First-principles data

Q: What does r²SCAN+DMFT at 600 K with U = 2 eV, J = 0.5 eV and a fixed double counting, paramagnetic, with an assumed rate for phonons give for MnPt7 in Fm-3m (u: 2.0, j: 0.5, double counting: fixed, bands: r2scan, kelvin: 600) (remark: with mostly assumed scattering)?
A: The ρ (paramagnetic, DMFT, T = 600 K) is 21 μΩ cm and the paramagnetic DMFT Seebeck coefficient at 600 K is 11 uV/K.

Task: estimate the r²SCAN+DMFT at 600 K with J = 1.1 eV and a fixed double counting, paramagnetic, with an assumed rate for phonons result for B20 MnSi in P213 (j: 1.1, double counting: fixed, bands: r2scan, kelvin: 600).
Answer: ρ (paramagnetic, DMFT, T = 600 K) 212 μΩ cm

Task: estimate the r²SCAN+DMFT at 600 K with a fixed double counting, paramagnetic, with an assumed rate for phonons result for Mn13Fe3 in Amm2.
Answer: ρ (paramagnetic, DMFT, T = 600 K) 105 μΩ cm and paramagnetic DMFT Seebeck coefficient at 600 K -4 uV/K

Task: estimate the r²SCAN+DMFT at 600 K with J = 1.5 eV and a fixed double counting, paramagnetic, with an assumed rate for phonons result for Co4Fe in I4/m, tetragonal (j: 1.5, double counting: fixed, bands: r2scan, kelvin: 600).
Answer: ρ (paramagnetic, DMFT, T = 600 K) 91 μΩ cm and paramagnetic DMFT Seebeck coefficient at 600 K 8 uV/K

Q: What does r²SCAN+DMFT at 600 K with a fixed double counting, paramagnetic, with an assumed rate for phonons give for Sn4Mn6ScGe2 in P6/mmm, hexagonal?
A: The ρ (paramagnetic, DMFT, T = 600 K) is 232 μΩ cm and the paramagnetic DMFT Seebeck coefficient at 600 K is -5 uV/K.

Q: What does r²SCAN+DMFT at 600 K with J = 0.97 eV and a fixed double counting, paramagnetic, with an assumed rate for phonons give for GaFe3Ge2 in P6/mmm, hexagonal (j: 0.97, double counting: fixed, bands: r2scan, kelvin: 600)?
A: The ρ (paramagnetic, DMFT, T = 600 K) is 135 μΩ cm.

Task: estimate the PBEsol+DMFT at 600 K with a fixed double counting, paramagnetic, with an assumed rate for phonons result for Pd4Mn in I4/m, tetragonal (double counting: fixed, bands: pbesol, kelvin: 600) (remark: with mostly assumed scattering).
Answer: ρ (paramagnetic, DMFT, T = 600 K) 44 μΩ cm and paramagnetic DMFT Seebeck coefficient at 600 K -54.2 uV/K

Q: What does r²SCAN+DMFT at 600 K with a fixed double counting, paramagnetic, with an assumed rate for phonons give for Fe13Si2 in P-1, triclinic?
A: The ρ (paramagnetic, DMFT, T = 600 K) is 107 μΩ cm and the paramagnetic DMFT Seebeck coefficient at 600 K is -5 uV/K.

Task: estimate the r²SCAN+DMFT at 600 K with J = 1.3 eV and a fixed double counting, paramagnetic, with an assumed rate for phonons result for Co6Si2B in P-62m, hexagonal (j: 1.3, double counting: fixed, bands: r2scan, kelvin: 600).
Answer: ρ (paramagnetic, DMFT, T = 600 K) 81 μΩ cm